Calculated properties

Crystal; Space group; Case; Method; Remark; B–host binding energy for a single guest atom [eV]; Change in cell volume induced by one extra boron atom [Å³]
Pd5AuGe; P4/mmm, tetragonal; B in an interstitial position; r2SCAN meta-GGA; in a cell of 14 atoms; 0.26; 9.7